First-principles data

LaZrCu2Sb2 (P-3m1), using the LaZrPd2Sb2 cell parameters by AM05 -> N(E) within ~0.2 eV of EF 0.494 states/eV per atom
BaLa2Mn (R3m) by optB88-vdW+SOC -> N(E) within ~0.2 eV of EF 1.418 states/eV per atom, maximum atom-resolved spin moment 1.772 Bohr magnetons, largest orbital moment magnitude on any atom 0.004 Bohr magnetons
Mn3Ni (Pm-3m) by r²SCAN+rVV10 (remark: doubtful) -> N(E) within ~0.2 eV of EF 1.224 states/eV per atom, mean carrier speed at the Fermi energy 2.929 10⁵ m/s
CrAu3 (Pm-3m), using the CrIr3 cell parameters by DFT (r2SCAN) -> N(E) within ~0.2 eV of EF 0.358 states/eV per atom, mean carrier speed at the Fermi energy 5.264 10⁵ m/s, spin polarization ratio near the Fermi energy -14.16 %, maximum atom-resolved spin moment 3.855 Bohr magnetons
MgYAu2Cd2 (P-3m1), +1% biaxial strain in the (0001) plane by r²SCAN+rVV10 -> N(E) within ~0.2 eV of EF 0.449 states/eV per atom, E_strained − E_unstrained 2.704 meV atom⁻¹, avg. in-plane stress (+ = tension) 2.011 GPa
SnGeSi (P-3m1), biaxially strained by +1.5% in the (0001) plane by DFT (r2SCAN) -> N(E) within ~0.2 eV of EF 0.031 states/eV per atom, E_strained − E_unstrained 4.980 meV atom⁻¹, avg. in-plane stress (+ = tension) 2.123 GPa
Y2HfInN (P4/mmm) by TM -> N(E) within ~0.2 eV of EF 0.701 states/eV per atom
MgRh2Al (Fm-3m) by hybrid DFT (HSE06) -> N(E) within ~0.2 eV of EF 0.215 states/eV per atom, mean carrier speed at the Fermi energy 11.10 10⁵ m/s
ZrRhNiCu (Pmmm), uniaxial strain ∥ [001]: +4.5%, transverse dimensions constant by DFT (r2SCAN) -> N(E) within ~0.2 eV of EF 0.224 states/eV per atom, mean carrier speed at the Fermi energy 3.570 10⁵ m/s, E_strained − E_unstrained 21.08 meV atom⁻¹, uniaxial stress (tension positive) 10.37 GPa
Ti2Sn (P63/mmc), biaxially strained by +1.5% in the (0001) plane by r²SCAN+SOC -> N(E) within ~0.2 eV of EF 0.498 states/eV per atom, E_strained − E_unstrained 7.701 meV atom⁻¹, avg. in-plane stress (+ = tension) 4.375 GPa
Hf4P (Pm-3m) by hybrid DFT (HSE06) -> N(E) within ~0.2 eV of EF 0.622 states/eV per atom, Voigt–Reuss–Hill shear modulus 72.19 GPa, VRH Young's modulus 182.0 GPa, elastic constant C11 276.4 GPa, elastic constant C12 52.01 GPa, elastic constant C44 53.34 GPa
VRuCoSi3 (R3m), biaxially strained by +2% in the (0001) plane by AM05 -> N(E) within ~0.2 eV of EF 0.879 states/eV per atom
AgLa3Y2 (P4/mmm) by vdW-DF-cx -> N(E) within ~0.2 eV of EF 1.522 states/eV per atom
Hf2V3Mn (R-3m) by r²SCAN+rVV10 -> N(E) within ~0.2 eV of EF 1.114 states/eV per atom
TaHf2S2Se4 (P3m1) by rVV10 -> N(E) within ~0.2 eV of EF 0.332 states/eV per atom, Voigt–Reuss–Hill shear modulus 24.91 GPa, VRH Young's modulus 61.57 GPa, elastic constant C11 120.8 GPa, elastic constant C12 26.91 GPa, elastic constant C13 12.27 GPa
V2CSn (R-3m) by SG4 -> N(E) within ~0.2 eV of EF 1.029 states/eV per atom, mean carrier speed at the Fermi energy 3.015 10⁵ m/s
TaNiB (Cmcm) by optB88-vdW -> N(E) within ~0.2 eV of EF 0.348 states/eV per atom
Pt3Ni2 (C2/m), using the Rh3Ni2 cell parameters by HISS -> N(E) within ~0.2 eV of EF 0.333 states/eV per atom, spin polarization ratio near the Fermi energy -37.95 %, maximum atom-resolved spin moment 1.026 Bohr magnetons
TiTaHfAl5 (P4/mmm) by r²SCAN+rVV10 -> N(E) within ~0.2 eV of EF 0.383 states/eV per atom
Sn2Pb5Si (P3m1) by DFT (LDA) -> N(E) within ~0.2 eV of EF 0.251 states/eV per atom
Ru2NiAl3 (P4/mmm) by HSE12 -> N(E) within ~0.2 eV of EF 0.217 states/eV per atom
HfZnBi (I4/mmm) by r²SCAN+D3(BJ)+SOC -> N(E) within ~0.2 eV of EF 0.455 states/eV per atom
Sr2SiAl7 (P-4m2) by mBEEF -> N(E) within ~0.2 eV of EF 0.255 states/eV per atom
HfTiC2 (Pmmn), on the lattice of HfZrC2 by hybrid DFT (HSE06) -> N(E) within ~0.2 eV of EF 0.088 states/eV per atom
Ba3ZnO (Pm-3m), using the Ca3ZnO cell parameters by r²SCAN-L -> N(E) within ~0.2 eV of EF 0.982 states/eV per atom
MgSc2Cd (P4/mmm), using the MgSc2In cell parameters by hybrid DFT (HSE06) -> N(E) within ~0.2 eV of EF 0.570 states/eV per atom, mean carrier speed at the Fermi energy 5.238 10⁵ m/s
Pd3MgCu2 (P-3m1) by DFT (r2SCAN) -> N(E) within ~0.2 eV of EF 0.374 states/eV per atom, ħω_p (directional average) 6.662 eV, ab-plane unscreened plasma frequency 6.794 eV, unscreened plasma frequency along c 6.390 eV, direction-averaged ρλ 9.242 10⁻¹⁶ Ω m², basal-plane resistivity scaling figure of merit (ρ0λ) 8.460 10⁻¹⁶ Ω m²
D022 TaNi3 (I4/mmm), +2.4% biaxial strain in the (100) plane by DFT (r2SCAN) -> N(E) within ~0.2 eV of EF 0.378 states/eV per atom, mean carrier speed at the Fermi energy 4.398 10⁵ m/s, E_strained − E_unstrained 11.36 meV atom⁻¹, avg. in-plane stress (+ = tension) 6.056 GPa
MnPt5 (Cmmm) by hybrid DFT (HSE06) -> N(E) within ~0.2 eV of EF 0.453 states/eV per atom, spin polarization ratio near the Fermi energy 10.84 %, maximum atom-resolved spin moment 4.353 Bohr magnetons
Mn2RhB2 (Cmmm) by hybrid DFT (HSE06) -> N(E) within ~0.2 eV of EF 0.219 states/eV per atom, spin polarization ratio near the Fermi energy 36.79 %, maximum atom-resolved spin moment 3.777 Bohr magnetons
LaAuGaAl2 (Imm2) by MS2 -> N(E) within ~0.2 eV of EF 0.250 states/eV per atom
BaMnGa2Ge (P4/mmm), biaxially strained by +2.4% in the (100) plane by hybrid DFT (HSE06) -> N(E) within ~0.2 eV of EF 0.315 states/eV per atom, E_strained − E_unstrained 15.93 meV atom⁻¹, avg. in-plane stress (+ = tension) 4.882 GPa